RPBE adsorption energies and vibrations in a desorption rate by detailed balance gives Pt(111)-supported Pt3Sn with an applied strain of +1.5% at 150 °C a desorption temperature of 326 K. r2SCAN+rVV10 gives Ca2MgO2Br2 (P2_1/m, no. 11) a calculated band gap of 2.9 eV. DD-RSH-CAM predicts that Pb4Sc16O19F18 (C2) has a calculated band gap by DD-RSH-CAM of 4.59 eV. Experiment gives PdSe2 (distorted pyrite-type orthorhombic, Pbca) a density of 6.77 g/cm³. r2SCAN+rVV10 gives PdSe2 (C2/c, no. 15) a density of 7.16 g/cm³, a cohesive energy of 3.61 eV/atom and a states at Fermi level of 0.043 per eV per atom. r²SCAN gives Na2ZnS2 (Ibam, no. 72) a net moment of 0.0 μB per atom. HSE predicts that Cd2PdF6 (Cmce, no. 64) has a calculated least direct gap of 3.55 eV. r²SCAN predicts that BaMo2As2 (P-3m1, no. 164) has a density of 6.80 g/cm³, a cohesive energy of 4.25 eV/atom and a states at Fermi level of 0.86 per eV per atom. HSE (25% exact exchange, 33% in cubic BN) defect energies in mass action gives BAs incorporating 10% BP and 10^19.78 beryllium atoms per cm³, grown at 900 °C with anion share 0.25 under a hydrogen pressure of 10^−3 bar and subsequently heat-treated at 575 °C (remark: in holes, at the solubility limit) a log10 of the doping limit per cm³ of 19.00. r2SCAN+rVV10 predicts that Y5H7Se4 (R3m, no. 160) has a density of 5.44 g/cm³, an energy above competing phases of 24 meV/atom and a cohesive energy of 4.49 eV/atom. r²SCAN predicts that CrAsP (C2/m, no. 12) has a density of 6.20 g/cm³, an energy above competing phases of 182 meV/atom, a cohesive energy of 3.45 eV/atom and a states at Fermi level of 0.28 per eV per atom. r²SCAN gives Mg6Al2O9 (P-31m, no. 162) an energy of formation of -3.0 eV per atom. VASP (PBEsol with hybrid band edges) predicts that Si grown at 850 °C and doped with Ga to 10^20.04 cm⁻³ has a log10 of the holes per cm³ of 20.04, an acceptor level of 0.0431 eV, a log10 of the compensating charge per cm³ of 17.11 and a supersaturation of 0.318 eV. Experiment gives PbO2 (tetragonal, P42/mnm) a formation enthalpy of -277.4 kJ/mol, or -0.9584 eV/atom (298 K). r²SCAN gives PbO2 (Pnma, no. 62) an energy of formation of -0.9 eV per atom. r²SCAN gives the CaThGe3 (010) surface (Cmcm, no. 63) a work function of 2.3 eV. r²SCAN predicts that PdPtSi (C2/m, no. 12) has a density of 11.86 g/cm³, an energy above competing phases of 32 meV/atom, a cohesive energy of 5.52 eV/atom and a states at Fermi level of 0.30 per eV per atom. r²SCAN predicts that NiCu3Al7 (R3m, no. 160) has a volume of 15 Å³ per atom. r2SCAN+rVV10 predicts that the BaGe2 (130) surface (P6/mmm, no. 191) has a surface energy of 0.5 J/m². r2SCAN+rVV10 gives BaGaSnH (P3m1, no. 156) a density of 5.70 g/cm³, an energy above competing phases of -16 meV/atom and a cohesive energy of 3.41 eV/atom. r²SCAN predicts that Li3Ba4PdP2 (R3m) has a largest atomic moment of 0.10 μB, a magnetisation of 0.03 T and a size of the spin polarisation at Fermi level of 12 %. r²SCAN predicts that UAsTe (P4/nmm) (face: (0 0 1)) has a mean surface energy of the equilibrium shape of 0.40 J/m², a share of the equilibrium shape on its main form of face of 57 %, a flatness of the equilibrium shape of 3.15, an elongation of the equilibrium shape of 1 and a share of the equilibrium shape on {001} of 57 %. PBEsol with the dimer method gives the Tl recoil in InP under +1% strain a barrier against return of 0.227 eV. optB86b-vdW predicts that defect chalcopyrite HgGa2Se4 has a net moment of 0.0 μB per atom. VASP (PBE) predicts that a 10 µm thick 3C-C layer with a doping concentration of 2 × 10¹⁵ cm⁻³ (remark: an upper limit) has a log10 of the tunnelling current at breakdown of -20 A/cm². r²SCAN predicts that CaY2Pd2 (C2/m, no. 12) has a largest atomic moment of 0.06 μB, a magnetisation of 0.01 T, a size of the spin polarisation at Fermi level of 1 % and a lead of parallel spins over the best other order of 24 meV per magnetic atom. VASP (PBEsol with hybrid band edges) gives Ge grown at 900 °C and doped with Ga to 10^20.63 cm⁻³ a log10 of the holes per cm³ of 20.63 and a log10 of the solubility per cm³ of 20.67. r²SCAN gives ZrPt5GaAl (I4mm, no. 107) a volume of 15 Å³ per atom. GGA-PBE gives Hg5In5As6Se4 (P-4m2, no. 115) an energy of formation of -0.2 eV per atom. HSE gives GaSbO4 (P2_1/c, no. 14) a calculated band gap of 3.2 eV. Our DFT code (PBEsol) predicts that MoSe2: monolayer MoSe2 with 1 F, 2 Mo, 1 O and 2 H added, structure 844bbc has an energy from the start of 0.06 eV. HSE06 momentum matrix elements and transition energies gives Ba in GaN a radiative electron capture coefficient of 0.127 10⁻¹³ cm³/s. r2SCAN+rVV10 predicts that Ba2MgSb2 (Pnma, no. 62) has a density of 4.70 g/cm³, an energy above competing phases of 15 meV/atom and a cohesive energy of 3.52 eV/atom. r2SCAN+rVV10 gives LaEuAsSe (P4/mmm) (remark: the magnetic order is undecided) a net moment of 1.7 μB per atom.